At the GGA-PBEsol level, NaCrTiS4 (space group Cm) (at 2.5 GPa) shows a frequency of the lowest Γ-point optical mode (negative values denote imaginary frequencies) of 94.67 cm^-1.
At the PET-OMAD-S (machine-learned potential) level, InSrP (space group P3m1) shows a Voigt–Reuss–Hill shear modulus of 28.36 GPa, an E_VRH of 69.11 GPa, a single-crystal elastic constant C11 of 87.23 GPa, a single-crystal elastic constant C12 of 21.00 GPa, a single-crystal elastic constant C13 of 24.20 GPa and a single-crystal elastic constant C33 of 59.43 GPa.
According to vdW-DF3-opt1, Ag4PdCu (space group Pmmm) has an E_f of 0.01 eV per atom.
According to r²SCAN, La2LiC3O9F (space group P-6m2) (remark: doubtful) has a harmonic mean of the directional hole effective masses of 1.955 m0.
At the r²SCAN level, Sn2YLa (space group P4/mmm) shows a c-axis resistivity–mean free path product of 13.97 10⁻¹⁶ Ω m².
According to rev-vdW-DF2, GaHgCl (space group P3m1) has a K_0 of 15 GPa.
According to GGA-PBEsol, Sb4S5Te (space group C2/m) has a calculated E_gap of 0.00 eV.
According to r2SCAN-L, CdZnO2 (space group P-4m2) has an E_f of -1.35 eV per atom.